Simulation summary

transition-state theory on PBEsol with r2SCAN+rVV10's prefactor run on isolated Ni adatom on Cu(100) under 1.5% biaxial compressive strain (remark: not checked against measurements; the prefactor is assumed, and may be tenfold off) finished: Γex per path for adatom exchange with a surface atom at 25 °C = 0.00014 s⁻¹, Γex per path for adatom exchange with a surface atom at 100 °C = 0.28 s⁻¹, Γex per path for adatom exchange with a surface atom at 250 °C = 1600 s⁻¹, Γex per path for adatom exchange with a surface atom at 400 °C = 190000 s⁻¹